{"formula": "underdense amorphous InGaZnO4 of density 5.24 g/cm³", "case": "In atom (bonded to 5 O; 3.33 Å from the defect) at interstitial H (charge -1; as a hydroxyl; nearest metals Ga at 2.4 Å, Zn at 2.8 Å, In at 2.9 Å, Ga at 3.0 Å and Ga at 3.2 Å)", "xc": "HSE06 on r2SCAN geometries", "remark": "such values missed their lab check, which had only other elements; a learned potential made the glass; it may ionize in a larger cell; metals trap two of the electrons, and in HSE06 such forms are almost never as stable as charge +1; includes a lasting rearrangement of the glass", "quadrupole coupling constant C_Q of ¹¹⁵In [MHz]": 219}